Simulation summary

DFT-PBEsol predicts that Sr6ZnBi2 (space group No. 189) has a bulk modulus B_0 of 25 GPa. DFT-PBEsol gives P substituting for N in Ta5MoN6 (space group P-6) (5.56% P) an electronic DOS in a window of about ±0.4 eV centered on the Fermi energy of 0.312 states/eV per atom. DFT-r2SCAN predicts that a gold substitutional on nickel (Au(Ni)) in Ir2CoNiAl4 (space group No. 123) (1 in 4) has a lattice parameter a of 4.214 angstrom, a unit cell dimension c of 5.832 angstrom, a mean dopant-site bond length (CN = 8) of 2.664 angstrom and a change in average atomic volume of 1.812 %. DFT-HSE06 predicts that a (1 1 0) slab of MgCdS2 (space group No. 26) (14.1 Å film) has a surface formation energy of 0.47 J/m².